Simulation summary

bare monoclinic ZrO2(-111), Cl atom (bonded to 2 Zr of the surface) of reacted SiMe2Cl2 (split into C2H6ClSi (on O and Zr) and Cl (on Zr)), coverage 0.75 per nm² / r²SCAN ΔSCF on r²SCAN+rVV10 geometries (remark: its lab check passed, but had no case like this; other products may be lower) / core-level Cl 2p3/2 binding energy (from the vacuum level of the adsorbate-free surface, calibrated to one measured line): 203.35 eV
amorphous In-Ga-O with In:Ga = 2:1, O atom (bonded to 4 In; 3.16 Å from the defect) at interstitial H (charge -1; as H on metal; nearest metals In at 2.0 Å, In at 2.0 Å, Ga at 3.0 Å, Ga at 3.2 Å and In at 3.5 Å) / r2SCAN meta-GGA (remark: not checked against measurements; a learned potential made the glass; usually not the lowest form at this charge; includes a lasting rearrangement of the glass; without the cell's charged background, about 0.2 eV higher per unit of positive charge; with the core hole its sign may differ) / initial-state O 1s binding-energy shift (relative to its element's mean in the defect-free film): -0.42 eV / initial-state O 1s binding-energy shift (relative to the same atom without the defect): 0.02 eV
bixbyite yttrium oxide, titanium-on-yttrium substitution (Ti_Y), on the Y site with 6 O neighbours at a mean 2.28 Å, net spin 0 μB at charge +1 and 1 μB at charge 0 / HSE06 hybrid DFT (remark: such energies were too low in their lab check) / vertical emission energy if radiative (electron capture at charge +1): 0.75 eV / vertical photoionization energy (electron release from charge 0): 3.26 eV
GaN(10-10), with one F on each top Ga and one H on each top N, Hf atom (in C8H25HfN4; bonded to 4 N, and to 2 F of the surface) of reacted Hf(NMe2)4 (turned into C8H25HfN4 (with H from the slab, on F)), coverage 1.01 per nm² / PBEsol ΔSCF on r²SCAN+rVV10 geometries (remark: its lab check passed, but had no case like this; its calibration, in a metal, may not carry over; other products may be lower; less sure for a transition metal in a compound) / core-level Hf 4f7/2 binding energy (from the vacuum level of the adsorbate-free surface, calibrated to one measured line): 21.46 eV
isolated slab with 6 metal-atom layers built from bulk ferroelectric Pca21 Hf0.5Zr0.5O2 in the (100) orientation, polar axis c, Hf and Zr in alternate planes, 1×2 cell, bare, doped with 1 Ce for Hf per 51 Å² cell, dopants in the middle layers / one-shot HSE06 on r²SCAN+rVV10 orbitals and geometries (remark: not checked against measurements) / solution energy (taking up fluorite CeO2 and giving off monoclinic HfO2): 0.501 eV per Ce
clean Ir(100) surface, recoil ejection of Ir from the surface, kick along the outward normal to the Ir atom, which has 8 Ir-Ir bonds to the surface and is outermost, 1.18 nm² cell at 0 K / r²SCAN molecular dynamics (remark: this method missed its lab check on differences between elements' cohesive energies; from the kinematics of one elastic head-on hit from behind, so not a sputtering threshold) / minimum He ion energy to give the threshold recoil: 107 eV / minimum Ne ion energy to give the threshold recoil: 24.9 eV / minimum Ar ion energy to give the threshold recoil: 15.0 eV / minimum Kr ion energy to give the threshold recoil: 10.1 eV / minimum Xe ion energy to give the threshold recoil: 8.88 eV / minimum electron energy to give the threshold recoil: 503 keV
(2×1) Si0.5Ge0.5(100) with one hydrogen atom chemisorbed on each atom of the surface dimers, etch step (*Ge)(*Si)GeF2 + HF(g) + H2O(g) → (*Ge)GeF3 + *SiH + H2O(g) (HF breaking the Ge-Si back bond, with H2O as the proton's relay; once the site has reacted with 1 HF), at the Ge that starts bonded to F at 1.75, F at 1.77, Si at 2.39 and Ge at 2.43 Å, whose 2.39 Å bond breaks, 1.22 nm² cell / r²SCAN+rVV10 (remark: its k-points omit Γ, so the gap may be too wide; one random arrangement of the alloy) / calculated gap of the thin slab with its surface states (before the step): 1.73 eV / calculated gap of the thin slab with its surface states (at the transition state): 1.47 eV / calculated gap of the thin slab with its surface states (after the step, with any gaseous product gone): 1.82 eV
pristine monoclinic HfO2(-111), surface Hf atom (bonded to 6 O, and to O of the adsorbate; 1.2 Å below the adsorbate-free surface's top heavy atom) beside reacted tBuOH (split into C4H9O (on Hf) and H (on O)), coverage 0.76 per nm² / r²SCAN+rVV10 (remark: other products may be lower) / shortest bond length Hf-O: 2.10 Å / longest bond length Hf-O: 2.33 Å / bond length Hf-O (to the adsorbate): 1.95 Å
rutile germanium dioxide (#136), tungsten-on-germanium substitution (W_Ge), charge +2, no free-carrier scattering, 1e20 defects/cm³, averaged over directions / HSE06 (partly with r²SCAN force constants) + T-matrix and Boltzmann transport (remark: the same calculation in r2SCAN missed its lab check on dopants that give free carriers; the defect's scattering is probably a little low) / reduction of the lattice thermal conductivity at 300 K: 32 % / added thermal resistivity at 300 K: 9.1 m K/kW
diffusion of P along the (11-21)[1-100] symmetric tilt GB in hcp Ru / RPBE (remark: the same calculation in r2SCAN missed its lab check) / segregation energy from its most stable site in bulk Ru (negative if bound): -1.10 eV
bare W(110), ordered monolayer of the carboxylic acid C13H23F3O2 (R-COOH → RCOO* + ½ H2, R = 12,12,12-trifluorododecyl), 4.72 molecules per nm², 1 per cell / rev-vdW-DF2 (remark: this kind of calculation missed its lab check; such tilts were far too large; a carboxylate has bent over, and binds through its carbon too) / tilt of the tails from the surface normal: 35 degrees
carbon (#227), substitutional yttrium (Y_C), charge +1, no free-carrier scattering / r²SCAN + T-matrix and Boltzmann transport (remark: this method missed its lab check on dopants that give free carriers; rough, as its electronic state depends on the k-points; rough, as a distortion around the defect is nearly unstable; its structure depends on the supercell's size) / lattice thermal conductivity at 300 K (1e17 defects/cm³): 2320 W/(m K) / lattice thermal conductivity at 300 K (1e18 defects/cm³): 2130 W/(m K) / lattice thermal conductivity at 300 K (1e19 defects/cm³): 1340 W/(m K) / lattice thermal conductivity at 300 K (1e20 defects/cm³): 385 W/(m K)